Simulation summary

Q: What does r²SCAN give for tetragonal YPdAgSi2 [I-4m2]?
A: The imaginary part of the dielectric constant due to interband transitions at 3 eV is 10 and the imaginary part of the dielectric constant due to interband transitions at 5 eV is 8.0.

Q: What does r²SCAN give for Cu7Ag [Cmmm]?
A: The imaginary part of the dielectric constant due to interband transitions at 0.5 eV is 20, the imaginary part of the dielectric constant due to interband transitions at 0.75 eV is 5.0, the imaginary part of the dielectric constant due to interband transitions at 1 eV is 2.2, the imaginary part of the dielectric constant due to interband transitions at 1.25 eV is 1.2, the imaginary part of the dielectric constant due to interband transitions at 1.5 eV is 0.75 and the imaginary part of the dielectric constant due to interband transitions at 2 eV is 7.0.

Task: estimate the r²SCAN result for tetragonal TiPd5Al [P4/mmm].
Answer: imaginary part of the dielectric constant due to interband transitions at 3 eV 19 and imaginary part of the dielectric constant due to interband transitions at 5 eV 6.1

Task: estimate the r2SCAN+rVV10 result for hexagonal La2NiBeI [P-6m2].
Answer: imaginary part of the dielectric constant due to interband transitions at 3 eV 8.6 and imaginary part of the dielectric constant due to interband transitions at 5 eV 5.1